| formula | space group | theory | remark | result |
|---|---|---|---|---|
| NaW2O6 | Fm-3m | r2SCAN | - | net magnetic moment 0.00 μB/atom |
| triclinic Re<sub>3</sub>Sr<sub>2</sub>O<sub>12</sub>Cl | P-1 | r2SCAN | without LO-TO splitting | highest zone-center phonon frequency 1025 cm-1 |